We ran r²SCAN on an O atom (bonded to 2 In and 2 Ga; to 1 In and 2 Ga without the defect; 4.00 Å from the defect) at interstitial H (charge +1; as a hydroxyl; nearest metals Ga at 2.5 Å, In at 2.7 Å, In at 2.7 Å, Ga at 2.8 Å and In at 3.1 Å) in amorphous InGaO_x (In/Ga = 1/1) (remark: such values missed their lab check; a learned potential made the glass) and found that its ¹⁷O quadrupole coupling constant (C_Q) is 3.56 MHz and its quadrupole asymmetry parameter η is 0.49.
When Sc on Hf's site next to interstitial H in HfZrO4 (Pc) (polar orthorhombic phase, Hf and Zr in alternate (001) planes, charge +1, spin 1/2, about C1 symmetry, nucleus: H with 1 O at 0.98 Å, 1 Sc at 2.28 Å and 1 Zr at 2.49 Å, part of the defect, 3.14 Å from the atom with the most spin) is calculated with DD-PBE0 on HSE06 geometries, the isotropic hyperfine constant a of the ¹H nucleus is -0.24 MHz, the T(¹H) (A∥ = A_iso + 2T) is 1.91 MHz and the atomic spin population (Voronoi partitioning) is 0.000 electrons.
When an In atom (bonded to 6 O at 2.11 to 2.64 Å) in a-InGaZnO (In:Ga:Zn = 3:2:1) (defect-free, melt-quenched sample 3) is calculated with HSE06 on r²SCAN geometries (remark: such values missed their lab check, which had only other elements; a learned potential made the glass), the indium-115 quadrupolar coupling C_Q is 282 MHz.
We ran LAK on r²SCAN geometries on a Zn atom (bonded to 5 O; to 4 O without the defect; 2.62 Å from the defect) (the lower in coupling of 2 such) at interstitial H (charge +1; as a hydroxyl; nearest metals Ga at 2.3 Å, Zn at 2.6 Å, Zn at 2.6 Å, Ga at 3.0 Å and Zn at 3.3 Å) in amorphous GaZnO_x (Ga/Zn = 2/1) (remark: such values missed their lab check; a learned potential made the glass) and found that its ⁶⁷Zn NQCC (C_Q) is 9.6 MHz.
We ran ωB97X-D3(BJ) on the reaction of gaseous SiH2F2 with SiH4 to give two molecules of SiH3F and found that its newly formed Si–H bond distance in the product is 1.48 Å, its Mayer bond order (MBO) of the newly formed Si–H bond in the product is 0.95, its newly formed Si–F bond distance in the product is 1.61 Å, its Mayer bond order (MBO) of the newly formed Si–F bond in the product is 1.06 and its Si Hirshfeld charge (product) is 0.43 e.
We ran r²SCAN on one impact of a neutral 25 eV Ar atom on initially bare monoclinic HfO2(-111), after adding 5.3 HF per nm² (0 K slab, normal-incidence trajectory whose line lies 1.68 Å from H 0.8 Å under the top and 1.51 Å from O 1.7 Å under the top, taken at the projectile's force maximum) (remark: not checked against measurements; one trajectory, not a mean) and found that its E_pot relative to the resting slab plus the isolated projectile is 19.44 eV.
We ran PW6B95-D3(BJ)//ωB97X-D3(BJ) on the vapor-phase ligand metathesis of SiCl2(CH3)2 with Al(CH3)3 giving SiCl(CH3)3 and Al(CH3)2Cl (remark: not checked against measurements) and found that its enthalpy of activation at 298 K (singlet pathway, from separated reactants) is 76.3 kJ/mol.
When a surface N atom (bonded to 5 Ti, and to Ta of the adsorbate; level with the adsorbate-free surface's top heavy atom) beside the adsorbed product of the step TaCl5 → TaCl4* + Cl* on clean (100)-oriented TiN surface (adsorbed at a surface density of 0.86 × 10¹⁴ per cm²) is calculated with PBEsol ΔSCF on r²SCAN+rVV10 geometries (remark: its lab check passed, but had no case like this; the product may have lower forms), the BE(N 1s) relative to the Fermi edge with single-line experimental calibration is 398.24 eV and the binding energy offset of the nitrogen 1s photoemission peak from the substrate's own peak is 0.80 eV.
When O transport along the Σ5 (001) twist grain boundary in fcc Ir is calculated with r²SCAN (remark: this method missed its lab check), the interstitial O migration energy along [310] is 1.67 eV and the interstitial O migration energy along [-130] is 1.67 eV.
We ran r²SCAN on Zr at the Rh(111)/TiN(111) coincidence interface with N-terminated TiN (areal solute density 1/1.00 nm⁻², commensurate 16:13 surface cells, θ = 13.9°, ε(TiN) = -0.4%, -0.4%) (remark: not checked against measurements; an idealized interface, with no sites tried inside the TiN; the host has moments that may be an artifact) and found that its surface segregation energy, substitutional solute in bulk Rh to the TiN fracture surface, negative if bound is -1.69 eV.
When Bi substituting for Sc (BiSc) in cubic Al3Sc (#221) (chemical potentials bounded by the elemental phases or spontaneous vacancy formation, competing compounds not considered) is calculated with PBEsol on r²SCAN geometries (remark: not checked against measurements), the dissolution energy of Bi from bulk Bi (Al-rich) is 2.69 eV and the dissolution energy of Bi from bulk Bi (Sc-rich) is 4.58 eV.
When the aqueous ligand exchange [Mn(H2O)6]³⁺ + C4H4O6²⁻ → [Mn(C4H4O6)(H2O)4]⁺ + 2 H2O (ligand, in any protonation state: L-tartrate) is calculated with r²SCAN-D4/SMD//B3LYP-D4 with no outer waters (remark: the same calculation in ωB97M-V/SMD missed its lab check; the method's mean absolute error on like measurements is 10.1 log units), the lg K for complex formation at 25 °C is 31.3.
We ran PBEsol (partly with r²SCAN force constants) + T-matrix and Boltzmann transport on Mg substituting for C (MgC) in 3C-SiC (neutral, off-site Mg, vacancy–interstitial-like, defect concentration 1×10²⁰ cm⁻³) (remark: the same calculation in r2SCAN missed its lab check; from a small supercell, whose images affect the defect strongly) and found that its mode-averaged phonon-defect scattering rate at 2 THz with only the interatomic force constants (IFCs) perturbed is 1.7 ns⁻¹, its mode-averaged phonon-defect scattering rate at 3 THz with only the interatomic force constants (IFCs) perturbed is 17 ns⁻¹, its mode-averaged phonon-defect scattering rate at 4 THz with only the interatomic force constants (IFCs) perturbed is 250 ns⁻¹, its mode-averaged phonon-defect scattering rate at 6 THz with only the interatomic force constants (IFCs) perturbed is 130 ns⁻¹, its mode-averaged phonon-defect scattering rate at 8 THz with only the interatomic force constants (IFCs) perturbed is 210 ns⁻¹ and its mode-averaged phonon-defect scattering rate at 12 THz with only the interatomic force constants (IFCs) perturbed is 220 ns⁻¹.
When the band of the torsion of OH bonded to Si (one mode per cell) at the reacting site after the step O-Si(SiCl3)Cl2* + H2O → O-Si(SiCl3)Cl(OH)* + HCl (earlier: Si2Cl6 binds at O-H and loses Cl as HCl; SiCl3 = trichlorosilyl) on a-InGaZnO4 terminated by OH at an areal density of 6.9 nm⁻² (1.2 nm² surface cell) is calculated with rev-vdW-DF2 (remark: such values missed their lab check in r2SCAN+rVV10; one small patch, and a learned potential made the glass; the product may have lower forms), the ν̃_harm is 765 cm^-1.
When Si–Si oxidation by ClO⁻(aq) in silicon modeled as the SiF3-SiH3 cluster (multistep oxidation in 1 M etchant with 3 extra explicit solvent waters) is calculated with ωB97M-V/C-PCM//B3LYP-D4 (remark: this method missed its lab check; no saddle was found, so a constrained structure stands in for it), the ΔG at 25 °C from the separated reactants to the first transition state (Si–O bond formation with hydrogen transfer) is 34.3 kJ/mol.
We ran r²SCAN on GaAlAs2 (P-4m2) doped with cadmium to 6.8×10²⁰ cm⁻³ (6.25% of the gallium sites) (ordered alloy, periodic dopants in charge state q = 0, undoped lattice parameters from r2SCAN, w/o SOC) (remark: the same calculation in HSE06 missed its lab check) and found that its c-axis optical mass m*_opt (undoped host, rigid bands, same hole concentration) is 0.482 m_0 and its optical mass for E ⊥ c in the rigid-band model of the undoped crystal at matched hole density is 0.485 m_0.